Computed values

Within r2SCAN+rVV10, monoclinic C6H4N8O3 in C2/c, No. 15 is found to have a Bader volume averaged over C sites of 7.6 Å³, a Bader volume averaged over H sites of 2.9 Å³, a Bader volume averaged over O sites of 11.2 Å³ and a Bader volume averaged over N sites of 15.1 Å³.